amorphous SiO2 with 4.1 OH per nm², reaction MeSH → SMe* + H* (by S-H scission, opening one of the surface's Si-O bonds; MeSH = methanethiol), 1.45 nm² cell, gas at 10 Pa; transition-state theory on rev-vdW-DF2//r2SCAN+rVV10 (remark: this method missed its lab check on sticking probabilities; a lower path may exist; one patch of a glass that a learned potential made; the slab has a lower form; with estimated vibrations); log10 of the rate constant of the reaction from the adsorbed state in s⁻¹ (250 °C) -3.6
a-HfO₂ with a surface OH coverage of 6.7 per nm², reaction Hf(NEtMe)4 → HfC12H32N4(H)* (in which the surface's O-H bond parts, with what it took from the surface in brackets; Hf(NEtMe)4 = tetrakis(ethylmethylamido)hafnium) at a full inhibitor layer of butylphosphonic acid (bound by BuPO3H2 + OH* → PC4H10O3* + H2O; 3.3 per nm²), less one molecule per cell,, in-plane cell area 1.19 nm², pressure of the gas 10 Pa; transition-state theory on ωB97M-V//r2SCAN+rVV10 (remark: not checked against measurements; from a constrained structure, not a true saddle; one patch of a glass that a learned potential made; with estimated vibrations); log10 of the rate constant of the reaction from the adsorbed state in s⁻¹ (250 °C) 10.3; log10 of the reverse rate constant in s⁻¹ (250 °C) 6.8; log10 of the forward rate per site in s⁻¹, ignoring the reverse reaction (250 °C) 4.1
amorphous Si₃N₄ surface with 4.3 NH₂ nm⁻² and 4.3 NH nm⁻², reaction N-H* + WOCl4 → N-WCl4(OH)*, in-plane cell area 1.16 nm², pressure of the gas 10 Pa; transition-state theory on optB88-vdW//r2SCAN+rVV10 (remark: r2SCAN+rVV10 missed its lab check on sticking probabilities; includes a surface proton's move; its edge-sharing tetrahedra may be unusually reactive; one patch of a glass that a learned potential made; other bonds change too; the slab has a lower form); log10 of the rate constant of the reaction from the adsorbed state in s⁻¹ (250 °C) 0.3
bare ruthenium(0001), reaction MoO2Cl2 → MoOCl2* + O* at a full inhibitor layer of acetic acid (bound by AcOH → C2H3O2* + ½ H2; 7.6 per nm²), less one molecule per cell,, in-plane cell area 1.57 nm², pressure of the gas 10 Pa; transition-state theory on rev-vdW-DF2//r2SCAN+rVV10 (remark: not checked against measurements; an unconfirmed saddle; the adsorbed precursor is ionized, so this holds only at about one per cell; with estimated vibrations); log10 of the rate constant of the reaction from the adsorbed state in s⁻¹ (400 °C) 6.0
amorphous Al2O3 with 7.2 OH per nm², reaction O-H* + HfCp2Cl2 → O-Hf(C5H5)Cl2* + CpH (HfCp2Cl2 = dichlorobis(cyclopentadienyl)hafnium), 1.11 nm² cell, gas at 10 Pa; transition-state theory on rev-vdW-DF2//r2SCAN+rVV10 (remark: this method missed its lab check on sticking probabilities; one patch of a glass that a learned potential made; the slab has a lower form; with estimated vibrations); log10 of the rate constant of the reaction from the adsorbed state in s⁻¹ (250 °C) 4.7
bare tungsten(110), reaction SiMe2(nOct)(NMe2) → SiMe2(nOct)* + NMe2* (SiMe2(nOct)(NMe2) = (dimethylamino)dimethyl(octyl)silane), in-plane cell area 1.48 nm², pressure of the gas 10 Pa; transition-state theory on rev-vdW-DF2//r2SCAN+rVV10 (remark: this method missed its lab check on sticking probabilities; a lower path may exist; crowded by its periodic images; with estimated vibrations); log10 of the rate constant of the reaction from the adsorbed state in s⁻¹ (250 °C) 5.7